DFT results

YSi2TaO8 in I-4m2 / PBEsol / Debye temperature derived from elastic moduli 620.8 K
ordered AlP0.4As0.4Sb0.2 in Imm2 / PET-MAD-S 1.6 (machine-learned potential) / Debye temperature derived from elastic moduli 397.1 K
hexagonal diamond silicon / PBE / Debye temperature derived from elastic moduli 625.1 K; vs observed: Si (diamond, Fd-3m): Debye temperature = 658 K (below 4 K)
HfSi5N8 in R-3m / GFN1-xTB (tight binding) / Debye temperature derived from elastic moduli 829.4 K
TlPb in R-3m / PBEsol / Debye temperature derived from elastic moduli 87.17 K
rock-salt tin monosulfide / r²SCAN+rVV10 / Debye temperature derived from elastic moduli 293.1 K; vs observed: SnS (orthorhombic layer, Pnma): Debye temperature = 300 K (calorimetric, three-dimensional Debye fit over narrow temperature range)
SnSi7C8 in Pm / PET-OMAD-S+D3(BJ) (machine-learned potential) / Debye temperature derived from elastic moduli 927.6 K
bct tin in I4/mmm / PBEsol / Debye temperature derived from elastic moduli 149.7 K; vs observed: Sn (I41/amd): Debye temperature = 200 K (low-temperature value)
TiSi2C3 in P63mc / PBEsol / Debye temperature derived from elastic moduli 738.4 K
TaVC2 in P4/mmm / PBE / Debye temperature derived from elastic moduli 680.0 K
L12 PdNi3 / PBE / Debye temperature derived from elastic moduli 422.5 K
Ti2Sn3O10 in P42/mnm / rigid-ion Morse (force field) / Debye temperature derived from elastic moduli 667.9 K
AgCo3 in Pm-3m / PBE / Debye temperature derived from elastic moduli 405.7 K
wurtzite ZnO in P63mc / MACE-MPA-0+D3(BJ) (machine-learned potential) / Debye temperature derived from elastic moduli 386.7 K; vs observed: Debye temperature = 416 K (wurtzite, extrapolated to 0 K)
In3PAs2 in Imm2 / LDA / Debye temperature derived from elastic moduli 260.0 K
SnGe3Si2N8 in Pm / MACE-MPA-0 (machine-learned potential) / Debye temperature derived from elastic moduli 513.5 K
ordered Si0.5Ge0.5 in P-3m1 / r2SCAN / Debye temperature derived from elastic moduli 474.0 K
NaNbO3 (sodium niobate) in Amm2 / PBEsol / Debye temperature derived from elastic moduli 474.1 K
Ga3Al2N2Sb3 in Imm2 / PBE+D3 / Debye temperature derived from elastic moduli 322.2 K
ordered In0.5Ga0.5P0.5Sb0.5 in Pmm2 / PBEsol / Debye temperature derived from elastic moduli 266.1 K
InAs (indium arsenide) in Immm / r2SCAN / Debye temperature derived from elastic moduli 254.6 K; vs observed: InAs (sphalerite, F-43m): Debye temperature = 249 K (0 K)
ordered Sn0.5Ge0.5 in Pmma / PBEsol / Debye temperature derived from elastic moduli 237.9 K
w-boron nitride / LDA / Debye temperature derived from elastic moduli 1932 K; vs observed: Debye temperature = 1400 K (wurtzite, 300 K)
Sn2Si4C5Ge in Pm / PET-OMat-S (machine-learned potential) / Debye temperature derived from elastic moduli 626.0 K